{"compound": "single Al adatom on clean GaAs(110)", "method": "r2SCAN+rVV10", "d_min(adatom–Ga) at the saddle point of the lowest-energy hopping path [Å]": 2.63, "h_TS of the easiest hop (zero at the clean surface's outermost atom) [Å]": 1.18, "Bader charge at the saddle point for the most favorable hop [e]": 0.68, "absolute Hirshfeld spin moment of the adatom at the saddle point of the easiest hop [μ_B]": 0.49}